DFT results

Compound & Symmetry & Theory & Effective mass of electrons [m₀] \\
\hline
CaSeO4 & I-4 & TASK & 1.71 \\
Cs$_2$ZnCl$_2$Br$_2$ & I4/mmm, tetragonal & r2SCAN & 0.51 \\
Zn$_3$Cd$_2$HgTe$_6$ & P3m1, trigonal & r2SCAN & 0.08 \\
Rb$_2$Sb$_2$STe$_3$ & P1, triclinic & r2SCAN & 0.71 \\